Simulation summary

When BaGaAlO<sub>4</sub> (No. 5) is calculated with r2SCAN meta-GGA, the square of the largest thickness-shear coupling factor k is 6.6 %, the maximum effective transverse piezoelectric coefficient e<sub>31</sub>,f is 0.70 C/m2 and the maximum energy harvesting figure of merit is 4.2 GPa.
When RbSm<sub>2</sub>CuS<sub>4</sub> (No. 63) is calculated with r2SCAN meta-GGA, the ion-clamped dielectric constant is 5.88, the ionic contribution to the dielectric constant is 8.08, the optical refractive index is 2.43, the Δn is 0.239, the sub-bandgap reflectance is 0.173 and the α<sub>e</sub> is 29.0 Å³ per formula unit.